crystal, space group, system, method, result, experiment
MgSb2, I4122, -, r²SCAN+rVV10, computed energy band gap 1.09 eV, -
tetragonal BiMgSiS₄, P4/nnc, -, DFT-r2SCAN, low-frequency dielectric constant 14.3, -
cubic Mg₂IrAg, F4̄3m, -, DFT-r2SCAN, computed energy band gap 0.00 eV, -
MgZr4N6, P-1, -, DFT-r2SCAN, enthalpy of formation -1.71 eV/atom, -
tetragonal Zn₂CoS₃, I4̄m2, -, r²SCAN+rVV10, enthalpy of formation -0.80 eV/atom, -
triclinic TmY₇Ac₈O₂₄, P1, -, DFT-r2SCAN, ion-clamped dielectric constant 4.11; frequency of the softest optical mode at the Brillouin-zone center 38 cm⁻¹; top of the phonon spectrum at Γ with the LO–TO correction applied 600 cm⁻¹; mean polar phonon frequency 84 cm⁻¹, -
D03 Fe₃Ge, -, -, DFT-r2SCAN, ρ 8.38 g cm⁻³; formation energy with respect to competing phases 65 meV per atom; cohesive energy per atom 4.48 eV/atom; density of states at the Fermi level 0.71 per eV per atom, -
PbSn2Te3, Cmc21, temperature: 300, r²SCAN+rVV10, "κ_L along the highest-κ direction at 300 K (r2SCAN, BTE) 0.99 W m-1 K-1; Tr(κ_L)/3 of the isotopically pure material at 300 K (BTE, r2SCAN functional) 0.80 W m-1 K-1; relative weight of four-phonon processes in the scattering of heat-conducting phonons at 300 K (r2SCAN Boltzmann transport) 14.9 %; cutoff MFP giving half of the total lattice thermal conductivity at 300 K by the BTE with the r2SCAN meta-GGA 10.4 nm; BTE-calculated LTC along the a axis at 300 K using r2SCAN 0.99 W m-1 K-1; phonon thermal conductivity along b at 300 K from r²SCAN Boltzmann transport calculations 0.50 W m-1 K-1", -
Na4Eu(CN2)3, Im-3m, (110) surface, DFT-r2SCAN, surface energy 0.56 J/m^2, -
cubic Mg₃GaN, Pm3̄m, -, DFT-r2SCAN, "r2SCAN resistivity of a square wire of width 8 nm at 300 K, including any spin-orbit correction 29.2 micro-ohm cm; r2SCAN Drude scattering time τ of electrons at 300 K, including any SOC correction 14.6 fs; phonon contribution to the resistivity at 77 K from Ziman's formula with the r2SCAN functional and any spin-orbit coupling (SOC) correction 1.64 micro-ohm cm; plasma frequency (r2SCAN, with any SOC correction) 5.01 eV; r2SCAN phonon-limited temperature coefficient of resistivity α at 300 K with any correction for spin-orbit coupling 0.396 % per K; resistivity along the most resistive direction divided by that along the least resistive (r²SCAN, any spin-orbit correction included) 1.00", -
Lu2Y2C3, I213, "temperature: 600, bands: hse06, carriers: holes, doping: 19", strained cells' stresses (r²SCAN), longitudinal elastic constant c_l (input to AMSET) 127 GPa, -
La2BiSbO4Se2, Amm2, (011) surface, DFT-r2SCAN, surface energy 0.72 J/m^2, -
(112̄0) rhombohedral ordered MnGe₀.₂₅Si₀.₇₅ surface, R3, -, DFT-r2SCAN, surface energy 1.56 J/m^2, -
tetragonal PtVO₄, I4₁md, temperature: 300, r²SCAN+U, r2SCAN+U BTE 4ph share of heat-carrying phonon scattering at T = 300 K 3.4 %; r2SCAN+U BTE phonon MFP at 50% thermal conductivity accumulation at 300 K 97.2 nm, -
orthorhombic Sc₂SeS₂, Immm, -, DFT-r2SCAN, "κ_L along the highest-κ direction at 300 K (r2SCAN, BTE) 12.73 W m-1 K-1", -
Co3Al3Si4, Im-3m, -, DFT-r2SCAN, "r2SCAN resistivity of a square wire of width 8 nm at 300 K, including any spin-orbit correction 56.6 micro-ohm cm; r2SCAN Drude scattering time τ of electrons at 300 K, including any SOC correction 13.8 fs; phonon contribution to the resistivity at 77 K from Ziman's formula with the r2SCAN functional and any spin-orbit coupling (SOC) correction 3.44 micro-ohm cm; plasma frequency (r2SCAN, with any SOC correction) 3.41 eV; temperature coefficient of resistivity (TCR) due to electron-phonon scattering at 300 K 0.397 % per K; resistivity along the most resistive direction divided by that along the least resistive (r²SCAN, any spin-orbit correction included) 1.00", -
monoclinic LaCr₃O₆, C2/m, -, r²SCAN+U, maximum atomic magnetic moment μ_max 2.43 μ_B; saturation magnetisation μ_0M_s 0.00 T; FM stabilisation energy against the most favourable competing order -41 meV per magnetic atom, -
AlN, P3m1, -, DFT-r2SCAN, enthalpy of formation -1.63 eV/atom, "AlN (P63mc): formation enthalpy = -1.65 eV/atom (298 K, dissociation pressure)"
hexagonal BaAl₁₂O₁₉, P6₃mc, -, DFT-HSE06, computed minimum vertical gap between the valence and conduction bands 6.72 eV; bandgap calculated with spin–orbit coupling (SOC) 6.72 eV, -
hexagonal La₄Al₃, P6/mmm, "wavelength: 350, thickness: 10", "PBEsol, from the optical spectrum", free-carrier plasma energy 3.16 eV, -
orthorhombic Cs₂YAlO₄, Pca2₁, -, DFT-r2SCAN, atomic volume 20.1 Å³ per atom, -
tetragonal K₂Na₂HgSb₂, P4₂/mbc, -, DFT-r2SCAN, ρ 3.59 g cm⁻³; cohesive energy per atom 1.70 eV/atom, -
monoclinic Cs₅SnBiP₂, P2₁/c, -, DFT-HSE06, computed energy band gap 1.12 eV, -
Sc5CN4, I4/m, -, isotropic Eliashberg theory in r²SCAN, "superconducting critical temperature T_c (isotropic Migdal–Eliashberg, r2SCAN, with any spin–orbit coupling correction) 0.0 K", -